First-principles data

Crystal, Symmetry, Functional, Net magnetic moment [μB/atom]
Ba2GeSiP4, C2/c, DFT-r2SCAN, 0.0
Mg12Co3Ru5, R3, DFT-r2SCAN, 0.3